DFT results

crystal & case & theory & remark & intrinsic activation energy of the surface step, from the adsorbed reactant [eV] & apparent activation energy relative to the gas-phase reactant [eV] & change in apparent activation energy relative to the clean surface, both measured from the gas phase [eV] \\
\hline
decomposition of adsorbed SiH(CH$_{3}$)$_{3}$ to adsorbed SiH(CH$_{3}$)$_{2}$ and adsorbed CH$_{3}$ on Ir(111) with 7.8 preadsorbed Cl atoms per nm² & cell cross-section 1.03 nm^2 & rev-vdW-DF2 & this method missed its lab check on clean surfaces' barriers; the saddle has no imaginary mode on a rigid slab; the layer rearranges into a higher form than its reference, and a lower one may exist; the search may have missed a lower arrangement of the layer; the saddle is mainly another motion than the bond's breaking & 2.60 & 2.29 & 1.74 \\